Simulation summary

| Compound | Space group | experiment | Functional | Result |
|---|---|---|---|---|
| HgTe | Cmcm | HgTe (F-43m): formation enthalpy -33.9 kJ/mol (298 K) | r2SCAN+D4 | formation energy -0.01 eV atom⁻¹ |
| zirconium iron hydride Zr2FeH5 | #87 | - | DFT-r2SCAN | mass density 5.80 g/cm³; E_hull (compound itself excluded from the hull) 58 meV/atom; cohesive energy per atom 3.88 eV atom⁻¹; density of states at the Fermi level 0.29 per eV per atom |
| cesium manganese beryllium arsenide CsMn2Be2As3 | #51 | - | r2SCAN+rVV10 | volume 20.9 A^3/atom |
| bixbyite-type aluminum oxide | - | - | DFT-HSE06 | total magnetic moment per atom 0.00 μB per atom |